CaPtGeSi2 (Fmm2) was studied in MACE-MPA-0 (machine-learned potential), where its volume per atom equals 18.7 Å³ per atom.
tetragonal IrBa₂H₅ (I4mm, No. 107) (lattice fixed to that of Sr₂IrH₅) was studied in SCAN, where its calculated lowest direct band-gap energy E_dir equals 0.572 eV.